Calculated properties

Compound, Space group, Case, Method, Valence band maximum below the vacuum level [eV]
Zr3Ca2O8, "P-1, No. 2", (02-1) surface, r²SCAN, 5.9